* AsPt (space group #164), Ni-on-Pt substitution, on 1 of 18 sublattice sites: DFT-r2SCAN substitution energy 0.7 eV
* La3NiIn5 (space group P31m), Sn substituting for In (9-fold site), 1 in 15: SevenNet-0 (machine-learned potential) substitution energy -0.5 eV
* Br₆LaRbTl₂ (space group #146), Ba-on-Rb substitution, on 1 of 4 sublattice sites: DFT-r2SCAN substitution energy 0.4 eV
* ordered Hg₀.₆Zn₀.₄Se (space group #8), Cd-on-Hg substitution (site 2 of 3), on 1 of 9 sublattice sites: DFT-HSE06 (remark: doubtful: it includes the strain energy of another functional's geometry) substitution energy -0.9 eV
* tetragonal AlPt₃ (space group #127), Sc-on-Al substitution, on 1 of 8 sublattice sites: DFT-r2SCAN substitution energy -1.1 eV
* 1T'-tantalum(IV) telluride, I-on-Te substitution (site 2 of 3), on 1 of 18 sublattice sites: DFT (LDA) (remark: doubtful: it includes the strain energy of another functional's geometry) substitution energy -0.3 eV
* Ca₂O₆TeZn (space group #146), In-on-Ca substitution (site 1 of 2), on 1 of 6 sublattice sites: DFT-PBEsol substitution energy 4.3 eV
* S₂SeY₃ (space group #164), La-on-Y substitution (next to 6 S), on 1 of 12 sublattice sites: r2SCAN+SOC substitution energy -0.3 eV
* CN (space group Pnnm), Al substituting for N, 1 in 16: PET-OMat-S+D3(BJ) (machine-learned potential) substitution energy 4.3 eV
* S₂Se₂SnTa (space group #164), Sb-on-S substitution, on 1 of 8 sublattice sites: rev-vdW-DF2 substitution energy 2.0 eV
* ordered Hf₀.₅Zr₁.₅SnN (space group #156), Na-on-Zr substitution (site 1 of 3), on 1 of 12 sublattice sites: DFT-HSE06 (remark: doubtful) substitution energy 1.8 eV
* Rb₂S₄Zn₃ (space group #72), Se-on-S substitution, on 1 of 16 sublattice sites: DFT-PBEsol substitution energy 0.3 eV
* PPd₂ (space group #157), Zn-on-Pd substitution (11-fold site), on 1 of 18 sublattice sites: DFT-HSE06 substitution energy 0.9 eV
* ordered In₀.₅Ga₀.₅As₀.₅Sb₀.₅ (space group #31), Pb-on-Ga substitution, on 1 of 8 sublattice sites: DFT-PBEsol substitution energy 1.1 eV
* rock-salt gallium monotelluride, Ge-on-Ga substitution, on 1 of 27 sublattice sites: vdW-DF3-opt2 substitution energy 0.3 eV
* Al₅As₃InSb₃ (space group #156), Si-on-Sb substitution (site 3 of 3), on 1 of 9 sublattice sites: DFT (LDA) (remark: doubtful) substitution energy 0.8 eV